Computed values

Rb3La2CeO6 (C2/m, No. 12) was studied in r²SCAN+U, where its out-of-plane (⊥ ab) electron effective mass m* equals 0.64 mₑ, its me*[100] equals 0.74 mₑ and its effective mass of electrons along the crystallographic b axis equals 0.74 mₑ.

Within r²SCAN+U, Cs4RbPu3O12 (I4/mmm, No. 139) is found to have a minimum plutonium–oxygen bond distance d_min of 1.81 Å, a minimum rubidium–oxygen bond distance d_min of 2.67 Å and a minimum cesium–oxygen bond distance d_min of 3.19 Å.

Within r²SCAN+U, Sr3Co2O4Cl2 (I4/mmm, No. 139) is found to have a Pugh's ratio B/G of 1.69, a longitudinal wave velocity of 5.23 km/s, a shear sound velocity of 3.01 km/s, an average sound velocity of 3.34 km/s, a Debye temperature θD of 392 K and a minimum lattice thermal conductivity of 0.97 W/m-K.

BaSr2Sc2O6 (I4/mmm, No. 139) was studied in r²SCAN shifted to the HSE06 gap, where its no(589 nm) equals 1.92 and its refractive index n in the crystallographic c direction at λ = 589 nm equals 1.98.

Mg3Fe2Ga (Fd-3m, No. 227) was studied in r2SCAN, where its volume per atom equals 17.3 Å³ per atom.

NiRhPt (Cmcm, No. 63) was studied in r2SCAN, where its nickel 3d occupation number per atom equals 8.7, its normalized first moment of the occupied Ni 3d projected density of states about EF equals -2.19 eV, its rhodium 4d occupation number per atom equals 8.3, its normalized first moment of the occupied Rh 4d projected density of states about EF equals -2.68 eV, its platinum 5d occupation number per atom equals 8.9 and its normalized first moment of the occupied Pt 5d projected density of states about EF equals -3.63 eV.

SbP5 (Cm) was studied in r²SCAN+rVV10 shifted to the HSE06 gap, where its computed onset–gap separation (E_onset − E_gap) equals 0.32 eV, its E_onset (direct absorption, α = 10/μm) equals 1.67 eV, its coefficient of direct absorption for 589 nm light equals 17 per μm and its η_max of an ideal 0.5 μm thick solar cell (direct transitions only) equals 23.4 %.

Within r2SCAN, BaAu6Al (R-3m, No. 166) is found to have a minimum gold–aluminum bond distance d_min of 2.52 Å and a minimum barium–gold bond distance d_min of 3.43 Å.

VW2 (Fmmm) was studied in r2SCAN, where its elastic shear modulus equals 109 GPa, its elastic modulus (E) equals 289 GPa, its Poisson's ratio equals 0.33, its crystal density equals 15.4 g/cm³, its bulk modulus B equals 276 GPa and its elastic anisotropy (universal index) equals 0.20.

HfZrMoZn (P4mm, No. 99) was studied in r2SCAN, where its single-crystal elastic constant C11 equals 207 GPa, its single-crystal elastic constant C12 equals 111 GPa, its single-crystal elastic constant C13 equals 89.5 GPa, its single-crystal elastic constant C33 equals 162 GPa, its single-crystal elastic constant C44 equals 29.5 GPa and its single-crystal elastic constant C66 equals 60.6 GPa.

Within r2SCAN, SrMgZn17 (R3m, No. 160) is found to have a real permittivity ε′ at 633 nm of -22 and an imaginary permittivity ε″ at 633 nm of 35.

InTa(PO4)2 (C2/m, No. 12) was studied in r²SCAN shifted to the HSE06 gap, where its refractive index at 589 nm for light polarized along b equals 1.84, its refractive index n at 19° from [100] (λ = 589 nm) equals 1.85 and its n at 589 nm along the indicatrix axis 21° from the crystallographic c axis equals 1.89.

MnGa2 (P4/mmm, No. 123) was studied in r2SCAN, where its mean interband ε″ (800–2500 nm) equals 13.

Ag9Al2Sn (P4/mmm) was studied in r2SCAN (remark: metallic, and in good metals electrons carry most of the heat), where its Pugh's ratio B/G equals 3.74, its longitudinal wave velocity equals 3.85 km/s, its shear sound velocity equals 1.71 km/s, its average sound velocity equals 1.93 km/s, its Debye temperature θD equals 222 K and its minimum lattice thermal conductivity equals 0.60 W/m-K.

Ca2N2S (C2/c) was studied in r2SCAN, where its electron band mass equals 1.30 mₑ.

Within r²SCAN+U shifted to the HSE06 gap, Fe2GeO5 (Cmcm, No. 63) is found to have a static index of refraction (electronic only) of 2.08, an ε_inf of 4.34, a refractive index at 589 nm of 2.16, a static electronic birefringence of 0.040, a Δn(589 nm) of 0.054 and an Abbe number of 18.